formula; symmetry; system; method; remark; result
TaNb7; I4/mmm; (116) surface; r²SCAN; -; WF 4.20 eV
ScWN₂; P1̄; -; r2SCAN+rVV10; -; "density ρ 10.22 g/cm³; formation energy with respect to competing phases 42 meV/atom; E_coh 6.90 eV/atom"
Sc₅TiN₄; C2/m; -; r²SCAN; -; "elongation of the equilibrium crystal habit 1; Wulff shape flatness 1.095; dominant facet family's share of the equilibrium crystal shape (ECS) area 62 %; weighted surface energy of the Wulff shape 1.22 J/m^2; formation energy of a 5 nm nanoparticle -1.523 eV/atom; Wulff shape sphericity Ψ 0.82"
CaNbO4; P-1; -; r²SCAN; -; "G-modulus 39 GPa; Young's modulus E 102 GPa"
beta-tungsten monoboride(111) surface; Cmcm; -; r²SCAN; -; WF 4.78 eV
CaGa(HAsO₄)(AsO₄)·2H₂O(100) surface; P2₁; -; r2SCAN+rVV10; perhaps lowered by a distortion; surface formation energy 0.78 J/m^2
ThCr2Si2-type SrCo₂Si₂(001) surface; -; nonmagnetic calculation; r²SCAN; -; surface formation energy 1.16 J/m^2
Ca₂LaAgF₈; I4/mmm; Se replacing F; the study of a defect (r2SCAN, against HSE06's band edges, with one trapped carrier's self-interaction removed); -; defect formation energy at mid-gap under the most favorable growth conditions 4.84 eV